{"formula": "CuIn2PS2", "sg": "I-4m2", "case": "(100) surface, 8.0 Å film", "xc": "PBE+D3(BJ)", "CBM depth below vacuum [eV]": 4.40}
{"formula": "rhombohedral Mg5S4Te", "sg": "R-3m", "case": "(11-20) facet, 3.8-Å-thick slab", "xc": "DFT (PBEsol)", "CBM depth below vacuum [eV]": 3.37}
{"formula": "rhombohedral In4GaSb5", "sg": "R3m", "case": "(11-20) facet, 7.0-Å-thick slab", "xc": "DFT (PBE)", "CBM depth below vacuum [eV]": 4.30}
{"formula": "monoclinic BaSeS3", "sg": "P21/m", "case": "(100) facet, 10.9-Å-thick slab", "xc": "DFT (PBEsol)", "CBM depth below vacuum [eV]": 3.70}